Calculated properties

Within RPBE//r2SCAN+rVV10, the etch step (*N)SiF3 + HCl(g) + H2O(g) → *NH + H2O(g) + SiClF3(g) (HCl breaking the last Si-N back bond, with H2O as the proton's relay; once the site has reacted with 2 HF; the site also has a dative bond) on β-Si3N4(0001) surface with 6.0 NH2 and 6.0 NH groups per nm² (periodic surface cell, 1.50 nm² in area) (remark: not checked against measurements; other bonds change too; the reference surface relaxed to a lower form) is found to have a reaction energy (from the separated reactants to the separated products) of -0.59 eV.
the gas-phase ligand exchange Pt(CH3)3Cp + GeH4 → PtH(CH3)2Cp + GeH3CH3 was studied in PBE0-D3(BJ)//ωB97X-D3(BJ) (remark: not checked against measurements; part of the path wasn't followed, so the barrier may be higher), where its activation enthalpy at 298 K (from separated reactants, singlet path) equals 134.0 kJ/mol.
Within RPBE ΔSCF on r2SCAN+rVV10 geometries, a C atom (bonded to H and 2 C; one of 2 alike) of intact adsorbed (1,5-cyclooctadiene)(ethylcyclopentadienyl)iridium on pristine Ir(111) (coverage = 0.63/nm2) (remark: not checked against measurements; partly dissociated, with a bond stretched by over 18%; a charge-transfer final state, so the main line may lie higher) is found to have a core-level C 1s binding-energy shift (relative to C bonded to H, 2 C and Ir in gaseous Ir(EtCp)(cod), a mean over 2 such atoms, after adding the adsorbate-free surface's work function) of -1.07 eV.
Within G0W0@ωB97X-D3(BJ)//ωB97X-D3(BJ), gaseous Sn(dmae)2 (name: bis(2-dimethylaminoethoxo)tin) (remark: not checked against measurements) is found to have a binding energy of occupied level 14 (counted from the highest, with levels of like energy grouped) of 15.1 eV, a binding energy of occupied level 15 (counted from the highest, with levels of like energy grouped) of 15.8 eV, a binding energy of occupied level 16 (counted from the highest, with levels of like energy grouped) of 16.6 eV, a binding energy of occupied level 17 (counted from the highest, with levels of like energy grouped) of 19.0 eV, a binding energy of occupied level 18 (counted from the highest, with levels of like energy grouped) of 20.8 eV and a binding energy of occupied level 19 (counted from the highest, with levels of like energy grouped) of 23.3 eV.
Within PBE0-D3(BJ)/SMD//B3LYP-D4 with 12 explicit outer waters, the formation of [Ce(C6H5O7)(OH)(H2O)4]⁻ from aqueous [Ce(C6H5O7)(H2O)6] with release of H2O and H⁺ (ligand, in any protonation state: citrate) (remark: the same calculation in ωB97M-V/SMD missed its lab check; the method's mean absolute error on like measurements is 2.2 log units) is found to have a pKa at 25 °C of 6.7.
Within DFT (r2SCAN), a self-supporting film (orientation (111), thickness 1.96 nm) of cubic ScAl2 (Fd-3m) (17 atomic layers thick, Al surface and Sc subsurface layers on each side, 1.64 Å apart before relaxation) is found to have a relaxed interlayer spacing (layers 1 and 2 from the top) of 1.460 Å, a relaxed interlayer spacing (layers 2 and 3 from the top) of 0.681 Å and a relaxed interlayer spacing (layers 3 and 4 from the top) of 0.608 Å.
Within optB88-vdW//rev-vdW-DF2, the reaction Cu(hfac)(cod)* → Cu(hfac)* + cod* on Al-terminated θ-CuAl2(001) precovered with 1.6 hfac per nm² (1.83 nm² cell, cod: 1,5-cyclooctadiene, hfac: hexafluoroacetylacetonate) (remark: the same calculation in rev-vdW-DF2 missed its lab check on clean surfaces' barriers; the surface itself rearranges; the layer rearranges into a higher form than its reference, and a lower one may exist; an adsorbed state may be short-lived; it may split as it lands; the barrier may be far too high, as the path may not begin at the reactant's lowest pose; further bonds break past the saddle) is found to have an activation barrier from the adsorbed reactant of 1.28 eV.
An F atom (bonded to Xe, and to Hf of the surface) of intact adsorbed XeF2 on bare monoclinic HfO2(001) (coverage 0.95 per nm²) was studied in PBEsol ΔSCF on r2SCAN+rVV10 geometries (remark: not checked against measurements; the surface is metastable, as it has a lower form; at best metastable, as a reacted form is lower; less sure, as electrons probably drifted into a level that the hole pulls down), where its core-level F 1s binding-energy shift (relative to F bonded to Xe in gaseous XeF2) equals -0.37 eV.
Pt on Zn's site in wurtzite ZnO (P63mc) (net spin 0 μB at charge 0 and 1 μB at charge -1, in a metastable form at charge 0) was studied in DFT (r2SCAN) (remark: one charge would lose its carrier to a band; from an extrapolated curve; such barriers missed their lab check, and real ones can be far lower), where its Marcus capture barrier (electron capture at charge 0) equals 0.17 eV and its Marcus capture barrier (hole capture at charge -1) equals 0.13 eV.
Within PBEsol at r2SCAN's lattice, Sn on Ga's site next to interstitial N in wurtzite GaN (P63mc) (charge 0, C1 but nearly Cs symmetry, local vibrational mode: the highest of 4) is found to have a harmonic wavenumber of 969 cm-1.
The reaction Ni* + 2 Cl* + 2 THF(g) → NiCl2(THF)2(g) at the added Ni atom (originally bonded to 4 Cl) on NiCl2(10-14) plus one NiCl2 unit (periodic surface cell, 1.44 nm² in area) was studied in RPBE//r2SCAN+rVV10 (remark: not checked against measurements; its electronic state is in doubt), where its overall reaction energy per atom removed equals -0.30 eV.
an isolated slab with 6 metal-atom layers built from bulk ferroelectric Pca21 Hf0.5Zr0.5O2 in the (100) orientation (c-axis polar, Hf and Zr planes alternating, (1×2) cell, no adsorbates, 1 Be substituted for Hf and 1 O vacancy in each 51 Å² cell, dopants in the cation layer just below the surface at the face of lower vacuum level before doping) was studied in r2SCAN on r2SCAN+rVV10 geometries (remark: the same calculation in r2SCAN+rVV10 missed its lab check; the doped film is only metastable; the doped film is only metastable with the dopants in the middle; includes a rearrangement of a face with the dopants in the middle), where its segregation energy from the film's middle (negative if favorable) equals -1.767 eV per Be.
Within r2SCAN ΔSCF on HSE06 geometries, an O atom (bonded to 3 Al at 1.74 to 1.84 Å; 2.9 Å from the defect's centre; 1.6 Å into the amorphous Al2O3 from the interface) at an O vacancy with added 2 F (charge 0; 0.7 Å into the amorphous In3GaZn2O8 from the interface) in a stack of a-Al2O3/a-In3GaZn2O8 stack (remark: atoms' shifts narrowly missed their lab check; one small model of the interface) is found to have a core-level O 1s binding-energy shift (relative to the same atom without the defect) of -0.59 eV.
C diffusion along the coincidence interface of Rh(111) with bcc Ta(110) (commensurate 6:5 supercell, rotated 19.5°, with Ta strained -0.4%/-2.4%) was studied in RPBE (remark: the same calculation in r2SCAN missed its lab check; an idealized interface; metastable, as the host can rebuild around the defect; the defect probably lies lower away from the interface), where its segregation energy from its most stable site in bulk Rh (negative if bound) equals -0.86 eV.
A free-standing 0.93 nm diameter [100] nanowire of ZrSi2 (Cmcm) (15 atoms per repeat, as Zr5Si10) was studied in DFT (r2SCAN) (remark: partly reconstructed from the ideal cut; magnetic here, unlike the bulk, perhaps spuriously), where its mean change in bond length on relaxing from the ideal cut equals -1.9 % and its largest distance between nuclei across the wire equals 7.9 Å.
Within ωB97M-V//ωB97X-D3(BJ), the gas-phase dissociation ScCp2(SiH3)⁺ (rearranged) → ScCp2 + SiH3⁺ (remark: not checked against measurements) is found to have a dissociation energy at 0 K of 3.39 eV.
the reaction HCOOH* → HCOO* + H* on Mo(110) precovered with 2.3 acac per nm² (1.75 nm² cell, acac: acetylacetonate) was studied in optB88-vdW//rev-vdW-DF2 (remark: the same calculation in rev-vdW-DF2 missed its lab check on clean surfaces' barriers; the layer has a lower arrangement that the search missed; the clean surface's cell may differ in width), where its energy of the transition state less that on the clean surface, both relative to the gas equals 0.42 eV.
Within DFT (LDA), Li+Ta co-substituted GaN in the zinc blende structure (cation site fractions: Li 8.33%, Ta 8.33%) (fully relaxed, single Ga40Li4Ta4N48 SQS) (remark: not checked against measurements) is found to have an energy relative to the wurtzite phase of -21.7 meV per formula unit.
the reaction tmm* → CH2C(CH)CH2* + H* on Al/Ru-terminated RuAl(110) (tmm: trimethylenemethane) was studied in r2SCAN+rVV10//rev-vdW-DF2 (remark: not checked against measurements; the slab's lower magnetic state isn't used), where its reaction energy (each species adsorbed separately) equals -0.18 eV.
gaseous Ag(CNMe) (name: (methyl isocyanide)silver) was studied in binary-encounter-Bethe (BEB) theory on G0W0 levels//ωB97X-D3(BJ) (remark: not checked against measurements), where its peak total electron-impact ionization cross section equals 13.5 Å² and its electron energy at the peak of the ionization cross section equals 74 eV.
Calcium at the aluminum position in 2H-AlN (charge 0, spin 1/2, about Cs symmetry, nucleus: Al with 4 N at 1.88 to 1.90 Å, 3.28 Å from the atom with the most spin, mean of 2 alike) was studied in DD-PBE0 on HSE06 geometries, where its quadrupole coupling eQVzz/h of ²⁷Al equals 2.54 MHz and its net spin on the atom (in its Voronoi cell) equals -0.001 electrons.
A Zn atom (bonded to 4 O at 1.84 to 2.06 Å) in amorphous In-Zn-O with In:Zn = 1:1 (pristine structure from quench run 5) was studied in DFT (r2SCAN) (remark: such values missed their lab check; a learned potential made the glass), where its quadrupole coupling C_Q of ⁶⁷Zn equals -27.6 MHz and its field-gradient asymmetry η equals 0.44.
Within r2SCAN with a full core hole, an O atom (neighbours In at 2.13 Å (which has 5 O), In at 2.14 Å (5 O), In at 2.29 Å (5 O), In at 2.29 Å (5 O); 2.79 Å from the defect) at an O vacancy (charge +2; the missing O was bonded to 3 In and 1 Zn; nearest metals In at 2.0 Å, Zn at 2.2 Å, In at 2.2 Å, In at 2.9 Å and Zn at 3.1 Å) in a-In–Ga–Zn–O with cation ratio In:Ga:Zn = 10:1:1 (remark: such values missed their lab check; a learned potential made the glass; includes a lasting rearrangement of the glass) is found to have a shift of the onset of the O K-edge absorption (relative to the same atom without the defect) of 0.36 eV and a shift of the centroid of the O K-edge absorption (relative to the same atom without the defect) of -0.09 eV.
Within DFT (PBEsol), a single Zr atom adsorbed at a close-packed step of V(110) (remark: the same calculation in r2SCAN+rVV10 missed its lab check on metal adatoms) is found to have an adsorption energy at the step's foot, from the free atom (negative if bound) of -7.301 eV.
Within LAK on r2SCAN geometries, an In atom (bonded to 6 O; 2.88 Å from the defect) at interstitial H (charge +1; as a hydroxyl; nearest metals Zn at 2.4 Å, In at 2.6 Å, Zn at 2.8 Å, In at 2.9 Å and In at 2.9 Å) in amorphous In-Zn oxide (In:Zn = 2:1) (remark: such values missed their lab check, which had only other elements; a learned potential made the glass) is found to have a quadrupole coupling C_Q of ¹¹⁵In of 313 MHz.
Within r2SCAN+rVV10, a short-circuited capacitor of tetragonal P4mm PbZr0.5Ti0.5O3(001) with Ir-terminated IrAl(001) electrodes (16 cation planes thick, ending in (Zr,Ti)O2 below and PbO above, ordered alloy, CsCl-type IrAl strained to fit the film, abrupt single-domain model, polarized toward the top interface) (remark: not checked against measurements) is found to have a mean out-of-plane polar cation-anion offset in the bulk of 0.42 Å.
Within harmonic transition-state theory on rev-vdW-DF2, the reaction MoH2Cp2* + H* → MoH2(Cp)* + CpH* on Si-terminated Mo5Si3(110) (remark: this method missed its lab check on barriers; the path may rise further; only an estimate, as no saddle converged) is found to have a log10 of the forward rate constant in s⁻¹ (200 °C, per site at unit coverages) of -0.7, a log10 of the forward rate constant in s⁻¹ (300 °C, per site at unit coverages) of 1.9, a log10 of the forward rate constant in s⁻¹ (400 °C, per site at unit coverages) of 3.8 and a log10 of the backward rate constant in s⁻¹ (300 °C, per site at unit coverages) of -13.0.
Within harmonic transition-state theory on r2SCAN+rVV10//rev-vdW-DF2, the reaction Al(N(CH3)2)(acac)* → Al(acac)* + N(CH3)2* on Al/Cu-terminated η2-CuAl(001) (axes b < c < a) (acac: acetylacetonate) (remark: the same calculation in rev-vdW-DF2 missed its lab check on barriers; the saddle has no imaginary mode on a rigid slab) is found to have a log10 of the forward rate constant in s⁻¹ (200 °C) of -1.6, a log10 of the forward rate constant in s⁻¹ (300 °C) of 1.1, a log10 of the forward rate constant in s⁻¹ (400 °C) of 2.9 and a log10 of the backward rate constant in s⁻¹ (300 °C, per site at unit coverages) of 8.1.
Within rev-vdW-DF2//r2SCAN+rVV10, the etch reaction ZrF4(s) + PEt3(g) → ZrF4(PEt3)(g) of ZrF4 bulk (C2/c) (remark: only r2SCAN+rVV10 has a lab check's verdict) is found to have an overall reaction energy per atom removed of 1.04 eV.
SiH3Cl adsorbed on silicon-terminated PtSi(011) (lattice axes b < a < c) with a precoverage of 15.8 Si per nm² (slab area 1.58 × 10⁻¹⁴ cm² per cell) was studied in r2SCAN+rVV10//rev-vdW-DF2 (remark: the same calculation in rev-vdW-DF2 missed its lab check on clean surfaces; the search may have missed a lower arrangement of the layer), where its adsorption energy (negative if bound) equals -0.38 eV and its change in adsorption energy from the clean surface (positive if weaker) equals -0.03 eV.
Within B3LYP-D4/C-PCM, Sn-O bond scission by aqueous HF2⁻ in Sn(OH)3-OSi(OH)3 (a model cluster for Sn silicate) (3 additional explicit waters, etchant concentration 1 mol/L, via initial coordination of the entering group to the metal) (remark: this method missed its lab check; the metal has fewer neighbors than in many solids, so may react far more easily than its film; the metal may hold too few waters; ωB97M-V's barriers on metals are below measured ones; forms with a further bridge, which can be much lower, were left out) is found to have a Gibbs energy rise at 25 °C (between the two points that set ωB97M-V's barrier) of 41.4 kJ/mol.
Within DFT (r2SCAN), a phosphorus–magnesium defect pair (P_{In}–Mg_{In}) in zinc-blende InP (F-43m) (charge +1, Cs symmetry, atom: the defect's Mg, with 4 P as neighbours) (remark: further local modes may be missing) is found to have an on-site force constant (stiffest axis, with all other atoms held) of 7.49 eV/Å², an on-site force constant (middle axis, with all other atoms held) of 6.51 eV/Å² and an on-site force constant (softest axis, with all other atoms held) of 4.91 eV/Å².